compound & system & theory & remark & reaction enthalpy at 298 K [eV] \\
\hline
reaction Ru(Me-amd)2(CO)2(g) → Ru(s) + 1/2 C2H4(g) + 4 HCN(g) + 2 CO(g) + 3 CH4(g) & Me-amd: N,N'-dimethylacetamidinate & ωB97M-V with measured sublimation enthalpies & this method missed its lab check & 3.79 \\
reaction MoCp(CO)2(NO)(g) + 2/3 CH3CH2OH(g) → Mo(s) + 5/6 CpH(g) + 1/6 CH2CHCCH(g) + 2/3 CH3CHO(g) + 3/2 CO2(g) + 2/3 HCN(g) + 1/6 N2(g) & - & ωB97M(2) with measured sublimation enthalpies & the same calculation in ωB97M-V missed its lab check & -0.43 \\